formula; symmetry; functional; result
TlAg2PbF8 (thallium silver lead fluoride); P2/m, monoclinic; HSE06 hybrid DFT; calculated direct band gap 0.19 eV
MgPd3Al3; R-3m; r2SCAN meta-GGA; "number of 4d electrons per palladium atom in filled states 9.4; DOS-weighted average of E − EF over occupied Pd 4d states -4.07 eV; number of 3p electrons per aluminum atom in filled states 2.3; DOS-weighted average of E − EF over occupied Al 3p states -3.58 eV"
BaMgIn intermetallic; Imm2, orthorhombic; r2SCAN meta-GGA; "number of 5p electrons per barium atom in filled states 6.0; DOS-weighted average of E − EF over occupied Ba 5p states -14.01 eV; number of 5s electrons per indium atom in filled states 1.6; DOS-weighted average of E − EF over occupied In 5s states -5.18 eV; number of 5p electrons per indium atom in filled states 3.3; DOS-weighted average of E − EF over occupied In 5p states -1.29 eV"
LaMg2Cu2 intermetallic; I4/mmm, tetragonal; r2SCAN meta-GGA; E_form -0.1 eV per atom